First-principles data

## P41212 Ti5Si4(100) on Pnnm NiSb2(101)
r²SCAN+rVV10 results
W_sep: 2.38 J m⁻²
shortest nearest-neighbour distance across the interface: 2.23 Å
contact potential difference (CPD): -0.875 eV

## hexagonal Hf5Si3(0001) grown on tetragonal TlInSe2(100)
r²SCAN+rVV10 results
remark: this method failed a lab check: work of separation
W_sep: 2.16 J m⁻²

## cubic CaTe(100) grown on cubic Y2Ti2O7(100)
r²SCAN+rVV10 results
W_sep: 0.717 J m⁻²
shortest nearest-neighbour distance across the interface: 2.11 Å
interface dipole (ID): -0.559 eV

## Pm-3m SrZrO3(110) on Pnma SnS(100)
r²SCAN+rVV10 results
W_sep: 0.504 J m⁻²
shortest nearest-neighbour distance across the interface: 2.29 Å
interface dipole (ID): -0.246 eV

## monoclinic CuNbO3(110) grown on tetragonal LuVO4(100)
r²SCAN+rVV10 results
W_sep: 1.17 J m⁻²
shortest nearest-neighbour distance across the interface: 2.11 Å
interface dipole (ID): 0.676 eV

## bct In(110) grown on tetragonal ZrSiS(001)
r²SCAN+rVV10 results
W_sep: 0.508 J m⁻²
shortest nearest-neighbour distance across the interface: 2.84 Å
contact potential difference (CPD): -0.767 eV

## orthorhombic ScAlN2(010) [wurtzite (10-10)] grown on cubic PbSe(100)
r²SCAN+rVV10 results
W_sep: 1.21 J m⁻²
shortest nearest-neighbour distance across the interface: 2.39 Å
interface dipole (ID): -1.33 eV

## cubic SrHg(110) grown on cubic YSe(100)
r²SCAN+rVV10 results
W_sep: 0.870 J m⁻²
shortest nearest-neighbour distance across the interface: 3.18 Å
contact potential difference (CPD): 0.238 eV